First-principles data

## gaseous NH, name: imidogen
binary-encounter-Bethe (BEB) theory on Hartree-Fock orbitals with an ωB97M-V threshold results
remark: not checked against measurements
total electron-impact ionization cross section at 15 eV: 0.107 Å²
total electron-impact ionization cross section at 20 eV: 0.554 Å²
total electron-impact ionization cross section at 30 eV: 1.22 Å²

## Re segregated at the Σ5 (310)[001] symmetric tilt grain boundary in fcc Cu, 1 solute atom per 0.81 nm²
RPBE results
remark: only its sign in r2SCAN was checked against measurements
Δ(2γ_int) per solute atom in the Rice-Wang model, solute in the as-cleaved position (negative = embrittling): 1.26 eV

## YAG (Y<sub>3</sub>Al<sub>5</sub>O<sub>12</sub>) [#230], Re<sub>Y</sub>
r²SCAN results
nearest-neighbour Re–O distance, charge state -2: 2.08 Å
Δr(Re) from the lattice site, q = -2: 1.01 Å

## a-InZnO (In:Zn = 1:5), O atom (bonded to 4 Zn; 3.62 Å from the defect) at an O vacancy holding two H (charge 0; as two H on metals; the missing O was bonded to 4 Zn; nearest metals Zn at 1.9 Å, Zn at 1.9 Å, Zn at 2.3 Å, Zn at 2.4 Å and Zn at 3.1 Å)
HSE06 on r2SCAN geometries results
remark: such values missed their lab check; a learned potential made the glass; the sign means little, as η is near 1
electric quadrupole coupling constant C_Q of the O-17 nucleus: 1.42 MHz

## a-Ga<sub>2</sub>O<sub>3</sub>, O atom (bonded to 3 Ga; to 2 Ga without the defect; 2.08 Å from the defect) at interstitial H (charge -1; as H on metal; nearest metals Ga at 1.5 Å, Ga at 2.5 Å, Ga at 2.8 Å, Ga at 3.2 Å and Ga at 3.4 Å)
HSE06 on r2SCAN geometries results
remark: such values missed their lab check; a learned potential made the glass; usually not the lowest form at this charge
electric quadrupole coupling constant C_Q of the O-17 nucleus: 6.03 MHz

## Sb on Bi's site in free-standing monolayer BiOCl
rev-vdW-DF2 results
remark: such values missed their lab check
(0/-2) defect level above the top of the valence band: 3.58 eV
(0/-2) defect level below the bottom of the conduction band: -0.83 eV
CTL (0/-2) w.r.t. vacuum: -4.08 eV
(+2/0) defect level above the top of the valence band: 0.38 eV
(+2/0) defect level below the bottom of the conduction band: 2.37 eV
CTL (+2/0) w.r.t. vacuum: -7.28 eV

## the reaction Al(Me-amd)(C2H5)2* → Al(Me-amd)(C2H5)* + C2H5* on Al/Cu-terminated η2-CuAl(001) (axes b < c < a), Me-amd: N,N'-dimethylacetamidinate
harmonic transition-state theory on rev-vdW-DF2 results
remark: this method missed its lab check on barriers; no saddle was found on the path
log10 of the forward rate constant in s⁻¹ at 200 °C: 10.8
log10 of the forward rate constant in s⁻¹ at 300 °C: 11.5
log10 of the forward rate constant in s⁻¹ at 400 °C: 12.0
log10 of the reverse rate constant in s⁻¹ at 300 °C, per site at unit coverages: 2.2
log10 of the fraction of gas-phase collisions with the surface that lead to reaction at 300 °C: 0.0

## Ru [#194], Rh diffusion via vacancies, occupying the Ru lattice site, associated with a missing Ru atom
optB86b-vdW on r2SCAN geometries results
remark: not checked against measurements
E<sub>m</sub> in the (001) plane: 2.30 eV
upper bound on the migration barrier for three-dimensional diffusion: 2.31 eV
highest saddle-point energy for solute jumps, relative to the most stable solute–vacancy pair: 2.18 eV
E<sub>b</sub>(solute–vacancy), with E<sub>b</sub> > 0 for attraction: 0.11 eV

## Cl adsorbed on clean Pd(100), coverage 19.8 nm⁻², cell area 1.21 nm²
r2SCAN+rVV10 results
remark: a rebuilt layer, which a real surface needn't reach; its electronic state is in doubt; r2SCAN+rVV10's magnetism here may be an artefact
mean net atomic charge (Bader) before modification, surface Pd that gains 1 added Cl neighbors: 0.01 e
Q<sub>Bader</sub> (mean, after modification) of surface Pd bonded to 1 added Cl: 0.14 e
avg. Pd-Pd back bond length, surface before modification, intact bonds, surface Pd with 1 added Cl: 2.747 Å
avg. Pd-Pd back bond length, modified surface, intact bonds, surface Pd with 1 added Cl: 2.762 Å

## the transition state of the gas-phase protolysis BCl(NH2)2 + NH3 → B(NH2)3 + HCl, singlet path
ωB97X-D3(BJ) results
breaking B–Cl bond length: 2.53 Å
B-Cl Mayer bond order (breaking bond): 0.54
breaking H–N bond length: 1.05 Å
H-N Mayer bond order (breaking bond): 0.83
length of the developing boron–nitrogen bond: 1.58 Å
Mayer bond order of the incipient B···N bond: 0.90

## bare amorphous Al<sub>2</sub>O<sub>3</sub>, one impact of a neutral 35 eV Ar atom, perpendicular incidence, aimed at a spot 0.1 Å from the uppermost Al, trajectory missing an Al 0.5 Å below the top by 0.10 Å and an O at the top by 1.69 Å, substrate temperature 0 K
r2SCAN molecular dynamics results
remark: one trajectory, not a mean; a learned potential made the glass
final kinetic energy E<sub>k</sub> of the atoms left behind after a 239 fs simulation: 12.25 eV
increase in potential energy at the end of the 239 fs run: 11.23 eV
accumulated damping loss E<sub>damp</sub> to the surrounding solid at the last time step (t = 239 fs): 10.54 eV

## c-BN, (S<sub>N</sub> + V<sub>N</sub>) complex, at the global minimum of its migration energy profile
r²SCAN results
remark: the pair may not be bound; not checked against measurements
trace of the relaxation volume tensor for q = +2, E<sub>F</sub> at the VBM: 8.7 Å³
relaxation volume for q = +2, E<sub>F</sub> at the CBM: 9.8 Å³

## vacant O site near the interface of the HfO<sub>2</sub>/SiO<sub>2</sub> stack on the (110) face of Si, 0.3 Å into the amorphous SiO2 from interface 2, the first interface of SiO2 with HfO2, at a site bonded to 1 Hf + 1 Si, Fermi level at the VBM of Si, against O2 molecules
HSE results
remark: one site in one model; includes a wider rearrangement of the stack; not converged with the cell's size; not checked against measurements
defect formation energy in charge state +2: 2.91 eV

## Si–N bond-breaking reaction between HF and Si(NHSiH<sub>3</sub>)F<sub>2</sub>-NHSiH<sub>3</sub> (silicon nitride in the cluster approximation) under aqueous conditions, extra explicit waters: 3, etchant: 1 M, mechanism: associative
ωB97M-V/SMD//B3LYP-D4 results
remark: this method missed its lab check
electronic energy of INT3 (adduct) relative to the separated reactants: -84.5 kJ mol⁻¹
TS4 electronic energy relative to infinitely separated reactants (Si-N bond scission): -52.7 kJ mol⁻¹

## polar orthorhombic (Pca21) HfO<sub>2</sub> with La on 9.38% of the cation sites and V on 9.38% of the cation sites, zero stress, single Hf<sub>26</sub>La<sub>3</sub>V<sub>3</sub>O<sub>64</sub> SQS cell, homogeneous polarization switching with polar and spacer layers interchanged
HSE06 on r2SCAN+rVV10 geometries results
remark: not checked against measurements; the polar phase is strongly distorted; may be too low, as this method's own top may lie elsewhere
ferroelectric switching barrier: 22.1 meV per formula unit

## α-cristobalite SiO2(101) with 4.9 single silanols per nm², reaction Mg-O-H* + Ti(OMe)4 → Mg-O-Ti(OMe)3* + MeOH (next cycle's ligand exchange; following O-H* + MgCp2 → O-Mg(C5H5)* + CpH and then O-Mg(C5H5)* + H2O → O-Mg(OH)* + CpH; the grafted Mg is bonded to two O and one OH of the surface), 1.63 nm² cell
r2SCAN+rVV10 results
remark: the starting surface has a lower form
top of the slab's occupied states referenced to vacuum before the step: -7.20 eV
vacuum-aligned lowest empty level of the slab before the surface reaction: -1.58 eV
μ<sub>z</sub>(TS) − μ<sub>z</sub>(initial surface) per cell with z pointing out of the surface: 0.76 e Å